At the rMS-RPBEl level, Vac_{Se}⁰ in FeSeS (space group P2₁3) (pure-element reservoirs, 24-atom supercell) (remark: doubtful: it includes the strain energy of another functional's geometry) shows a formation energy E_f of 3.60 eV.

According to vdW-DF3-opt2, Vac_{N}⁰ (next to 6 Ti) in HfTi₃C₂N₂ (space group P4/mmm) (pure-element reservoirs, 32-atom supercell) (remark: doubtful: it includes the strain energy of another functional's geometry) has a formation energy E_f of 2.67 eV.

According to SevenNet-l3i5 (machine-learned potential), Ni_{Pd}⁰ (next to 2 Fe, 4 Ni and 6 Pd) in FePd₂Ni (space group P2/m) (pure-element reservoirs, 32-atom supercell) has a formation energy E_f of -0.04 eV.

According to r²SCAN+rVV10, Vac_{N}⁰ (next to 2 Co) in Ca₂CoCuN₂ (space group Pmmm) (pure-element reservoirs, 24-atom supercell) (remark: doubtful: it includes the strain energy of another functional's geometry) has a formation energy E_f of 4.35 eV.

At the r²SCAN+SOC level, Ru_{Zr}⁰ in Zr₂RuGa₃ (space group P6₃/mmc) (pure-element reservoirs, 36-atom supercell) (remark: doubtful: it includes the strain energy of another functional's geometry) shows a formation energy E_f of 0.64 eV.

According to r²SCAN, Vac_{Pd}⁰ (site 4 of 5) in CrPd₁₄Ag (space group P4/mmm) (pure-element reservoirs, 32-atom supercell) (remark: doubtful: it includes the strain energy of another functional's geometry) has a formation energy E_f of 1.00 eV.

According to rev-vdW-DF2, Siᵢ⁰ in ordered Ge₀.₁₂₅Si₀.₈₇₅ (space group Pmn2₁) (silicon-rich, 32 atoms/cell) (remark: doubtful: it includes the strain energy of another functional's geometry) has a formation energy E_f of 3.67 eV.

According to LDA, Pᵢ⁰ in InGa₄P₃As₂ (space group I4̄m2) (pure-element reservoirs, 30-atom supercell) (remark: doubtful: it includes the strain energy of another functional's geometry) has a formation energy E_f of 2.82 eV.

According to LDA, Seᵢ⁰ in ordered Hg₀.₅Zn₀.₅Se (space group Pmn2₁) (pure-element reservoirs, 32-atom supercell) (remark: doubtful: it includes the strain energy of another functional's geometry) has a formation energy E_f of 1.22 eV.

According to r²SCAN, Vac_{Al}⁰ (site 1 of 3) in Ba₂Ag₃Al₄Sn (space group P4̄m2) (pure-element reservoirs, 30-atom supercell) has a formation energy E_f of 0.87 eV.

According to r²SCAN, Vac_{Zn}⁰ (site 2 of 4) in Hg₂Zn₄S₅Se (space group P3m1) (pure-element reservoirs, 36-atom supercell) has a formation energy E_f of 3.60 eV.

According to PBEsol, Agᵢ⁰ in Sr₃NiAg (space group P1̄) (pure-element reservoirs, 30-atom supercell) has a formation energy E_f of 0.29 eV.

According to HSE06, a neutral P vacancy (site 1 of 4) in In2GaP2As (space group Cm) (36-atom cell, from the pure elements) (remark: doubtful: it includes the strain energy of another functional's geometry) has a formation energy E_f of 3.30 eV.

According to r²SCAN, Vac_{B}⁰ (next to 1 B) in W₃RhB₃ (space group Cmcm) (pure-element reservoirs, 42-atom supercell) has a formation energy E_f of 1.17 eV.

At the MACE-MPA-0 (machine-learned potential) level, Vac_{Ti}⁰ in Ti₂IrAl₃ (space group P6₃/mmc) (pure-element reservoirs, 36-atom supercell) shows a formation energy E_f of 2.37 eV.

At the LDA level, Vac_{Hf}⁰ (6-fold site) in Hf₃Si₂ (space group P4/mbm) (hafnium-rich, 30 atoms/cell) (remark: doubtful: it includes the strain energy of another functional's geometry) shows a formation energy E_f of 4.19 eV.

According to HSE06, a neutral B vacancy in ScRh3B (space group Pm-3m) (35-atom cell, from the pure elements) (remark: doubtful: it includes the strain energy of another functional's geometry) has a formation energy E_f of 1.74 eV.

At the r²SCAN level, Vac_{Pt}⁰ in SrPtGa₆ (space group P4/mmm) (pure-element reservoirs, 32-atom supercell) shows a formation energy E_f of 2.93 eV.

According to MACE-MPA-0 (machine-learned potential), Vac_{O}⁰ (4-fold site) in LaLuO₃ (space group P6₃/mmc) (pure-element reservoirs, 30-atom supercell) has a formation energy E_f of 4.90 eV.

At the r²SCAN+SOC level, Bi_{Pd}⁰ (site 5 of 5) in Pd₁₄AuBi (space group P4/mmm) (pure-element reservoirs, 32-atom supercell) (remark: doubtful: it includes the strain energy of another functional's geometry) shows a formation energy E_f of -0.40 eV.

At the PET-OMat-S (machine-learned potential) level, a neutral Hf vacancy in HfPt6Ag (space group P4/mmm) (32-atom cell, from the pure elements) shows a formation energy E_f of 5.55 eV.

According to r²SCAN, a neutral Ti-on-Hf antisite in HfTiRh6 (space group P4/mmm) (32-atom cell, from the pure elements) has a formation energy E_f of 0.42 eV.

At the HSE06 level, Vac_{Cu}⁰ (next to 3 Ga and 6 La) in LaCuGa (space group P31m) (pure-element reservoirs, 27-atom supercell) (remark: doubtful: it includes the strain energy of another functional's geometry) shows a formation energy E_f of 0.17 eV.

According to PBEsol, Vac_{O}⁰ (next to 3 Si) in CdGa₂SiO₆ (space group P3̄m1) (pure-element reservoirs, 40-atom supercell) has a formation energy E_f of 5.89 eV.